According to CCSD(T)//ωB97X-D3(BJ), the dissociation of gaseous IrF3(OH) into IrF3 and OH (remark: not checked against measurements) has a bond dissociation energy at 0 K of 3.22 eV. At the ωB97X-D3(BJ) level, gaseous SiF(NH2) (name: amidofluorosilicon) shows a zero-point energy of 0.783 eV, a lowest harmonic wavenumber of 316 cm-1 and a highest harmonic wavenumber of 3693 cm-1. According to HSE, H_O in an amorphous-SiO2 stack between Mo(110) electrodes carrying 1.8×10¹⁴ additional O per cm² (at interface 1, 1.1 Å away from the last atomic plane of the electrode, bonded to 2×Mo and 1×Si, 8.9×10¹³ cm⁻²) (remark: one site in one model; the defect moves or rebonds away from this site; includes a wider rearrangement of the stack; not checked against measurements) has a formation energy at the electrode's Fermi level (against H2 molecules and O2 molecules) of 3.38 eV. According to scalar-relativistic MP2, a pair of neutral Mg and Ga atoms in vacuum (head-on impact, CM-frame energies, lowest electronic state obtained) (remark: not checked against measurements) has a distance of closest approach (at 1000 eV) of 0.451 Å and a distance of closest approach (at 3000 eV) of 0.2982 Å. At the optB88-vdW//rev-vdW-DF2 level, the reaction H2O* + O* → 2 OH* on Co/Si-terminated CoSi2(110) (remark: the same calculation in rev-vdW-DF2 missed its lab check) shows an activation barrier from the separately adsorbed reactants of 0.16 eV. At the r2SCAN on HSE06 geometries level, tungsten on the hafnium site in baddeleyite-type HfO2 (charge -2, spin 1, about C1 symmetry, nucleus: Hf with 7 O at 2.04 to 2.32 Å, 2.87 Å from the atom with the most spin) (remark: hardly checked against measurements for such a metal; this charge is never the stable one; the isotropic part lacks core polarization) shows an isotropic ¹⁷⁷Hf hyperfine coupling a of -17.6 MHz and an axial ¹⁷⁷Hf hyperfine coupling b (A∥ = a + 2b) of -0.78 MHz. According to HSE06 on r2SCAN geometries, an O atom (bonded to 2 In and 2 Zn; 3.98 Å from the defect) at an O vacancy holding one H (charge -1; as H on metal; the missing O was bonded to 3 In and 1 Ga; nearest metals Ga at 2.0 Å, In at 2.2 Å, In at 2.3 Å, In at 2.7 Å and In at 3.0 Å) in amorphous InGaZnO4 of low density (5.53 g/cm³) (remark: such values missed their lab check; a learned potential made the glass; metals trap two of the electrons, and in HSE06 such forms are almost never as stable as charge +1) has a quadrupole coupling C_Q of ¹⁷O of -3.71 MHz. According to TASK on r2SCAN geometries, 4H-SiC (P63mc) with N on 6.25% of the Si sites (3.0×10²¹ cm⁻³) (periodic array of neutral dopants, site beside 4 C (quasi-cubic), at the undoped r2SCAN lattice, site symmetry m, no spin-orbit coupling) (remark: not checked against measurements) has a calculated band gap of the undoped host of 2.955 eV.